compound, symmetry, case, theory, remark, result
alpha-quartz silicon dioxide, P3221, "Sn(Si)–S(O) complex, charge-state-specific ground-state geometry", DD-r²SCAN, not checked against measurements, "relaxation volume ΔV_rel of the +1 charge state, Fermi energy at the valence band edge 23.5 Å^3; relaxation volume at charge +1, Fermi level at the bottom of the conduction band 44.1 Å^3"
rutile germanium oxide, -, "N(O)–As(Ge) complex, charge-state-specific ground-state geometry", DFT-r2SCAN, not checked against measurements, "Ω_rel at q = 0 0.9 Å^3; biaxial strain coefficient of the formation energy, (001) plane, tensile strain positive, charge state q = 0 -26 meV/%; strain coefficient of the formation energy for uniaxial stress along [100], tension positive, charge state q = 0 -7 meV/%"
bixbyite yttrium(III) oxide, -, "Sb(Y), charge-state-specific ground-state geometry", DD-r²SCAN, not checked against measurements, "relaxation volume ΔV_rel of the +2 charge state, Fermi energy at the valence band edge -9.8 Å^3; relaxation volume at charge +2, Fermi level at the bottom of the conduction band -0.5 Å^3; sensitivity of the defect formation energy to biaxial tensile strain in the (001) plane, charge state +2, electron chemical potential at the VBM 96 meV/%; lowest slope of formation energy vs. tensile strain among defect orientations, uniaxial stress along [110], charge +2, Fermi level at the valence band maximum 27 meV/%; upper limit over orientations of the formation energy vs. tensile strain slope, uniaxial stress along [110], charge +2, Fermi energy at the valence band edge 50 meV/%"
monoclinic hafnium dioxide, -, "W(Hf)–Al(Hf) complex, charge-state-specific ground-state geometry", DFT-r2SCAN, not checked against measurements, Ω_rel at q = 0 -8.6 Å^3
α-aluminium oxide, -, "Hf(Al)–F(O) complex, charge-state-specific ground-state geometry", DFT-r2SCAN, not checked against measurements, "relaxation volume ΔV_rel of the -1 charge state, Fermi energy at the valence band edge 15.1 Å^3; relaxation volume at charge -1, Fermi level at the bottom of the conduction band 7.1 Å^3"
wurtzite aluminium nitride, P63mc, "Y(Al)–Ti(Al) complex, charge-state-specific ground-state geometry", DFT-HSE06, not checked against measurements, "relaxation volume ΔV_rel of the +1 charge state, Fermi energy at the valence band edge 14.9 Å^3; relaxation volume at charge +1, Fermi level at the bottom of the conduction band 21.9 Å^3; sensitivity of the defect formation energy to biaxial tensile strain in the (001) plane, charge state +1, electron chemical potential at the VBM -276 meV/%; lowest slope of formation energy vs. tensile strain among defect orientations, uniaxial stress along [100], charge +1, Fermi level at the valence band maximum -101 meV/%; upper limit over orientations of the formation energy vs. tensile strain slope, uniaxial stress along [100], charge +1, Fermi energy at the valence band edge -92 meV/%"
AlCTa2, P63/mmc, "one Cl atom captured by the Ta monovacancy, Cl with 3 Al and 1 Ta neighbors", DFT-r2SCAN, "rough, from a coarse k-mesh", relaxation volume ΔV_rel 7.3 Å^3
zinc telluride, F-43m, "Al(Zn), charge-state-specific ground-state geometry", DD-r²SCAN, not checked against measurements, "relaxation volume ΔV_rel of the +1 charge state, Fermi energy at the valence band edge 6.7 Å^3; relaxation volume at charge +1, Fermi level at the bottom of the conduction band 23.6 Å^3; sensitivity of the defect formation energy to biaxial tensile strain in the (001) plane, charge state +1, electron chemical potential at the VBM -19 meV/%; dE^f/dε under [110] uniaxial tension, charge state +1, E_F = E_V -10 meV/%"
hafnium orthosilicate, I41/amd, "P(Si)–P(Si) complex, charge-state-specific ground-state geometry", DFT-r2SCAN, not checked against measurements, "Ω_rel at q = 0 2.6 Å^3; biaxial strain coefficient of the formation energy, (001) plane, tensile strain positive, charge state q = 0 -15 meV/%; rate of change of the formation energy with uniaxial-stress tensile strain along [100], q = 0, lowest value over orientations -10 meV/%; highest slope of formation energy vs. tensile strain among defect orientations, uniaxial stress along [100], charge 0 -4 meV/%"
wurtzite gallium(III) nitride, P63mc, "Li(i)–Mn(Ga) complex, charge-state-specific ground-state geometry", DD-r²SCAN, not checked against measurements, "relaxation volume ΔV_rel of the +1 charge state, Fermi energy at the valence band edge 6.2 Å^3; relaxation volume at charge +1, Fermi level at the bottom of the conduction band 12.2 Å^3; sensitivity of the defect formation energy to biaxial tensile strain in the (001) plane, charge state +1, electron chemical potential at the VBM -150 meV/%; lowest slope of formation energy vs. tensile strain among defect orientations, uniaxial stress along [100], charge +1, Fermi level at the valence band maximum -91 meV/%; upper limit over orientations of the formation energy vs. tensile strain slope, uniaxial stress along [100], charge +1, Fermi energy at the valence band edge -19 meV/%"
hexagonal lanthanum(III) oxide, -, "O(i)–Zr(La) complex, charge-state-specific ground-state geometry", DD-r²SCAN, not checked against measurements, "relaxation volume ΔV_rel of the -1 charge state, Fermi energy at the valence band edge 7.4 Å^3; relaxation volume at charge -1, Fermi level at the bottom of the conduction band 6.9 Å^3; sensitivity of the defect formation energy to biaxial tensile strain in the (001) plane, charge state -1, electron chemical potential at the VBM 74 meV/%; dE^f/dε under [100] uniaxial tension, charge state -1, E_F = E_V 14 meV/%"
ZrSiO4, I41/amd, "F on O's site next to a vacancy of Zr, in its lowest form at each charge", DFT-r2SCAN, not checked against measurements, "relaxation volume ΔV_rel of the -1 charge state, Fermi energy at the valence band edge 4.2 Å^3; relaxation volume at charge -1, Fermi level at the bottom of the conduction band -0.2 Å^3; sensitivity of the defect formation energy to biaxial tensile strain in the (001) plane, charge state -1, electron chemical potential at the VBM -11 meV/%; lowest slope of formation energy vs. tensile strain among defect orientations, uniaxial stress along [100], charge -1, Fermi level at the valence band maximum -66 meV/%; upper limit over orientations of the formation energy vs. tensile strain slope, uniaxial stress along [100], charge -1, Fermi energy at the valence band edge 55 meV/%"
4H-carborundum, -, "complex formed by vanadium incorporated on the Si sublattice and Al incorporated on the Si sublattice, charge-state-specific ground-state geometry", DFT-r2SCAN, not checked against measurements, "relaxation volume ΔV_rel of the -1 charge state, Fermi energy at the valence band edge 7.5 Å^3; relaxation volume at charge -1, Fermi level at the bottom of the conduction band 7.1 Å^3; sensitivity of the defect formation energy to biaxial tensile strain in the (001) plane, charge state -1, electron chemical potential at the VBM -197 meV/%; lowest slope of formation energy vs. tensile strain among defect orientations, uniaxial stress along [100], charge -1, Fermi level at the valence band maximum -83 meV/%; upper limit over orientations of the formation energy vs. tensile strain slope, uniaxial stress along [100], charge -1, Fermi energy at the valence band edge -69 meV/%"
ZrSi2, Cmcm, "interstitial B, most stable site, B takes a site of Si and pushes that atom out, B next to 3 Si, host Si displaced off the lattice sites", DFT-r2SCAN, "rough, from a coarse k-mesh", relaxation volume ΔV_rel 3.5 Å^3
alpha-germanium, -, "Hg(Ge), charge-state-specific ground-state geometry", DD-r²SCAN, -, "relaxation volume ΔV_rel of the -1 charge state, Fermi energy at the valence band edge 10.5 Å^3; relaxation volume at charge -1, Fermi level at the bottom of the conduction band 2.8 Å^3; sensitivity of the defect formation energy to biaxial tensile strain in the (001) plane, charge state -1, electron chemical potential at the VBM -63 meV/%; lowest slope of formation energy vs. tensile strain among defect orientations, uniaxial stress along [110], charge -1, Fermi level at the valence band maximum -57 meV/%; upper limit over orientations of the formation energy vs. tensile strain slope, uniaxial stress along [110], charge -1, Fermi energy at the valence band edge -5 meV/%"
zinc-blende GaSb, F-43m, "Ga on Sb's site next to interstitial H, in its lowest form at each charge", DFT-r2SCAN, not checked against measurements, "relaxation volume ΔV_rel of the -1 charge state, Fermi energy at the valence band edge 1.2 Å^3; relaxation volume at charge -1, Fermi level at the bottom of the conduction band -21.4 Å^3; sensitivity of the defect formation energy to biaxial tensile strain in the (001) plane, charge state -1, electron chemical potential at the VBM -4 meV/%; lowest slope of formation energy vs. tensile strain among defect orientations, uniaxial stress along [110], charge -1, Fermi level at the valence band maximum -8 meV/%; upper limit over orientations of the formation energy vs. tensile strain slope, uniaxial stress along [110], charge -1, Fermi energy at the valence band edge 4 meV/%"
zinc-blende gallium(III) arsenide, F-43m, "Se(As)–Mg(Ga) complex, charge-state-specific ground-state geometry", DFT-r2SCAN, -, "Ω_rel at q = 0 8.9 Å^3; biaxial strain coefficient of the formation energy, (001) plane, tensile strain positive, charge state q = 0 -46 meV/%; rate of change of the formation energy with uniaxial-stress tensile strain along [110], q = 0, lowest value over orientations -26 meV/%; highest slope of formation energy vs. tensile strain among defect orientations, uniaxial stress along [110], charge 0 -19 meV/%"
diamond cubic elemental silicon, -, "Sn(Si)–Ga(Si) complex, charge-state-specific ground-state geometry", DFT-r2SCAN, the pair may not be bound, "relaxation volume ΔV_rel of the -1 charge state, Fermi energy at the valence band edge 14.1 Å^3; relaxation volume at charge -1, Fermi level at the bottom of the conduction band 16.9 Å^3; sensitivity of the defect formation energy to biaxial tensile strain in the (001) plane, charge state -1, electron chemical potential at the VBM -108 meV/%; lowest slope of formation energy vs. tensile strain among defect orientations, uniaxial stress along [110], charge -1, Fermi level at the valence band maximum -52 meV/%; upper limit over orientations of the formation energy vs. tensile strain slope, uniaxial stress along [110], charge -1, Fermi energy at the valence band edge -49 meV/%"
RuTi, Pm-3m, "O(i), most favorable position, O surrounded by 2 Ru and 4 Ti atoms", DFT-r2SCAN, "rough, from a coarse k-mesh", relaxation volume ΔV_rel 9.0 Å^3
monoclinic gallia, -, "Zn(Ga)–Ti(Ga) complex, charge-state-specific ground-state geometry", DD-r²SCAN, not checked against measurements, "Ω_rel at q = 0 4.8 Å^3; biaxial strain coefficient of the formation energy, (001) plane, tensile strain positive, charge state q = 0 -84 meV/%; strain coefficient of the formation energy for uniaxial stress along [100], tension positive, charge state q = 0 -18 meV/%"
monoclinic zirconium oxide, -, "Ti(Zr)–C(O) complex, charge-state-specific ground-state geometry", DFT-HSE06, not checked against measurements, "relaxation volume ΔV_rel of the +2 charge state, Fermi energy at the valence band edge -2.6 Å^3; relaxation volume at charge +2, Fermi level at the bottom of the conduction band -3.8 Å^3; sensitivity of the defect formation energy to biaxial tensile strain in the (001) plane, charge state +2, electron chemical potential at the VBM 83 meV/%; dE^f/dε under [100] uniaxial tension, charge state +2, E_F = E_V 14 meV/%"
cubic indium(III) phosphide, F-43m, "C(i), in the lowest-energy configuration along its migration path", DFT-r2SCAN, a rival form or path lies close; this method missed its lab check, "relaxation volume ΔV_rel of the +2 charge state, Fermi energy at the valence band edge 24.3 Å^3; relaxation volume at charge +2, Fermi level at the bottom of the conduction band 51.6 Å^3"
C, Fd-3m, "Be on C's site next to S on C's site, in its lowest form at each charge", DD-r²SCAN, -, "relaxation volume ΔV_rel of the -1 charge state, Fermi energy at the valence band edge 11.1 Å^3; relaxation volume at charge -1, Fermi level at the bottom of the conduction band 10.3 Å^3; lower bound over defect orientations of the formation energy change per unit tensile biaxial strain in the (001) plane, charge -1, Fermi level at VBM -704 meV/%; upper bound over defect orientations of the formation energy change per unit tensile biaxial strain in the (001) plane, charge -1, Fermi level at VBM -522 meV/%; lowest slope of formation energy vs. tensile strain among defect orientations, uniaxial stress along [110], charge -1, Fermi level at the valence band maximum -448 meV/%; upper limit over orientations of the formation energy vs. tensile strain slope, uniaxial stress along [110], charge -1, Fermi energy at the valence band edge -249 meV/%"
TiSi2, Cmcm, "Ar trapped at a vacancy of Si, the lowest of the inequivalent Si sites, Ar next to 4 Ti and 8 Si", DFT-r2SCAN, "rough, from a coarse k-mesh", relaxation volume ΔV_rel 14.9 Å^3